Simulation summary

amorphous Ga-Zn oxide (Ga:Zn = 1:2), O atom (bonded to 4 Zn; 3.38 Å from the defect) at interstitial H (charge -1; as H on metal; nearest metals Zn at 1.6 Å, Zn at 1.7 Å, Zn at 2.3 Å, Zn at 2.5 Å and Ga at 2.9 Å)
functional: LAK on r2SCAN geometries
remark: such values missed their lab check; a learned potential made the glass; usually not the lowest form at this charge
quadrupole coupling C_Q of ¹⁷O: 3.66 MHz

amorphous In-Ga-Zn oxide (In:Ga:Zn = 3:2:1), O atom (bonded to 2 Ga and 2 Zn at 1.84 to 2.18 Å), defect-free, quenched sample 7
functional: HSE06 on r2SCAN geometries
remark: such values missed their lab check; a learned potential made the glass
quadrupole coupling C_Q of ¹⁷O: 3.28 MHz

amorphous Ga-Zn oxide (Ga:Zn = 1:1), O atom (bonded to 2 Ga and 1 Zn; 2.70 Å from the defect) at an O vacancy (charge 0; the missing O was bonded to 2 Ga and 1 Zn; nearest metals Ga at 1.2 Å, Ga at 1.6 Å, Zn at 2.1 Å, Zn at 2.8 Å and Ga at 3.2 Å)
functional: LAK on r2SCAN geometries
remark: such values missed their lab check; a learned potential made the glass; the sign means little, as η is near 1
quadrupole coupling C_Q of ¹⁷O: -4.01 MHz

amorphous In-Ga-Zn oxide (In:Ga:Zn = 2:1:3), O atom (bonded to 2 In and 2 Zn at 1.95 to 2.25 Å), defect-free, quenched sample 4
functional: HSE06 on r2SCAN geometries
remark: such values missed their lab check; a learned potential made the glass
quadrupole coupling C_Q of ¹⁷O: 1.68 MHz

non-crystalline In–Ga–Zn oxide with [In]:[Ga]:[Zn] = 1:2:1, O atom (bonded to 1 In, 1 Ga and 1 Zn at 1.86 to 2.17 Å), non-defective cell, melt-quench realization 7
functional: HSE06 on r2SCAN geometries
remark: such values missed their lab check; a learned potential made the glass
quadrupole coupling C_Q of ¹⁷O: 5.33 MHz

amorphous Ga-Zn mixed oxide with a molar Ga-to-Zn ratio of 1:5, O atom (bonded to 1 Ga and 3 Zn; 2.76 Å from the defect) at an O vacancy with one H 2.4 Å away (charge -1; as H on metal; the missing O was bonded to 4 Zn; the metals nearest to the vacant site are Zn at 1.6 Å, Zn at 1.6 Å, Zn at 1.8 Å, Zn at 2.3 Å and Zn at 3.2 Å)
functional: LAK on r2SCAN geometries
remark: such values missed their lab check; a learned potential made the glass; the structure isn't a minimum in HSE06; it may ionize in a larger cell; metals trap two of the electrons, and in HSE06 such forms are almost never as stable as charge +1
quadrupole coupling C_Q of ¹⁷O: 4.49 MHz

amorphous In-Zn mixed oxide with a molar In-to-Zn ratio of 1:3, O atom (bonded to 3 In and 1 Zn; 3.01 Å from the defect) at an O vacancy (charge +2; the missing O was bonded to 2 In and 2 Zn; nearest metals Zn at 2.3 Å, Zn at 2.4 Å, In at 2.5 Å, In at 2.6 Å and Zn at 2.9 Å)
functional: DFT (r2SCAN)
remark: such values missed their lab check; a learned potential made the glass
quadrupole coupling C_Q of ¹⁷O: 2.46 MHz
field-gradient asymmetry η: 0.30

amorphous In-Zn oxide (In:Zn = 5:1), O atom (bonded to 3 In; 3.27 Å from the defect) at an O vacancy (charge +2; the missing O was bonded to 3 In; nearest metals In at 2.3 Å, In at 2.4 Å, In at 2.4 Å, In at 3.2 Å and In at 3.5 Å)
functional: HSE06 on r2SCAN geometries
remark: such values missed their lab check; a learned potential made the glass
quadrupole coupling C_Q of ¹⁷O: 5.42 MHz

amorphous In-Ga mixed oxide with a molar In-to-Ga ratio of 1:2, O atom (bonded to 1 In and 2 Ga; 3.40 Å from the defect) at an O vacancy (charge +2; the missing O was bonded to 1 In and 2 Ga; nearest metals In at 2.4 Å, Ga at 2.5 Å, Ga at 2.6 Å, Ga at 2.8 Å and Ga at 3.2 Å)
functional: LAK on r2SCAN geometries
remark: such values missed their lab check; a learned potential made the glass; includes a lasting rearrangement of the glass
quadrupole coupling C_Q of ¹⁷O: 2.16 MHz

non-crystalline In–Ga–Zn oxide with [In]:[Ga]:[Zn] = 1:1:4, O atom (bonded to 1 In, 1 Ga and 1 Zn; 2.64 Å from the defect) at an O vacancy holding two H (charge 0; as two H on metals; the missing O was bonded to 2 In and 2 Zn; nearest metals In at 2.0 Å, Zn at 2.1 Å, Zn at 2.2 Å, In at 2.9 Å and Ga at 3.1 Å)
functional: LAK on r2SCAN geometries
remark: such values missed their lab check; a learned potential made the glass
quadrupole coupling C_Q of ¹⁷O: 4.56 MHz

non-crystalline In–Ga–Zn oxide with [In]:[Ga]:[Zn] = 10:1:1, O atom (bonded to 4 In; 3.23 Å from the defect) at an O vacancy holding two H (charge 0; as two H on metals; the missing O was bonded to 2 Ga and 1 Zn; nearest metals Ga at 1.6 Å, Ga at 2.1 Å, Zn at 2.1 Å, Ga at 3.2 Å and In at 3.5 Å)
functional: DFT (r2SCAN)
remark: such values missed their lab check; a learned potential made the glass; includes a lasting rearrangement of the glass
quadrupole coupling C_Q of ¹⁷O: -1.97 MHz
field-gradient asymmetry η: 0.46

non-crystalline In–Ga–Zn oxide with [In]:[Ga]:[Zn] = 1:3:6, O atom (bonded to 2 Ga and 1 Zn; 2.86 Å from the defect) at an O vacancy holding one H (charge +1; as H on metal; the missing O was bonded to 1 Ga and 3 Zn; nearest metals Ga at 1.7 Å, Zn at 2.0 Å, Zn at 2.1 Å, Zn at 2.6 Å and Zn at 3.4 Å)
functional: DFT (r2SCAN)
remark: such values missed their lab check; a learned potential made the glass
quadrupole coupling C_Q of ¹⁷O: 4.21 MHz
field-gradient asymmetry η: 0.76

non-crystalline In–Ga–Zn oxide with [In]:[Ga]:[Zn] = 1:4:1, O atom (bonded to 1 In and 2 Ga at 1.85 to 2.20 Å), non-defective cell, melt-quench realization 3
functional: HSE06 on r2SCAN geometries
remark: such values missed their lab check; a learned potential made the glass
quadrupole coupling C_Q of ¹⁷O: 5.73 MHz

low-density non-crystalline InGaZnO$_{4}$ (mass density 5.24 g/cm³), O atom (bonded to 1 In and 2 Zn; to 2 In and 1 Zn without the defect; 2.63 Å from the defect) at an O vacancy with one H 2.3 Å away (charge +1; as H on metal; the missing O was bonded to 1 In, 1 Ga and 1 Zn; the metals nearest to the vacant site are In at 2.1 Å, Zn at 2.4 Å, Ga at 3.3 Å, In at 3.5 Å and Zn at 3.7 Å)
functional: DFT (r2SCAN)
remark: such values missed their lab check; a learned potential made the glass; includes a lasting rearrangement of the glass; the sign means little, as η is near 1
quadrupole coupling C_Q of ¹⁷O: 4.19 MHz
field-gradient asymmetry η: 0.99

amorphous In-Ga-Zn oxide (In:Ga:Zn = 4:1:1), O atom (bonded to 2 In, 1 Ga and 1 Zn; 3.52 Å from the defect) at an O vacancy (charge 0; the missing O was bonded to 2 In, 1 Ga and 1 Zn; nearest metals Zn at 1.7 Å, Ga at 2.0 Å, In at 2.4 Å, In at 2.6 Å and Ga at 3.2 Å)
functional: HSE06 on r2SCAN geometries
remark: such values missed their lab check; a learned potential made the glass
quadrupole coupling C_Q of ¹⁷O: -2.67 MHz

non-crystalline In–Ga–Zn oxide with [In]:[Ga]:[Zn] = 1:1:2, O atom (bonded to 1 Ga and 2 Zn; 3.22 Å from the defect) at an O vacancy (charge +2; the missing O was bonded to 1 Ga and 3 Zn; nearest metals Zn at 2.2 Å, Zn at 2.3 Å, Zn at 2.3 Å, Ga at 2.7 Å and Zn at 3.2 Å)
functional: LAK on r2SCAN geometries
remark: such values missed their lab check; a learned potential made the glass
quadrupole coupling C_Q of ¹⁷O: 4.32 MHz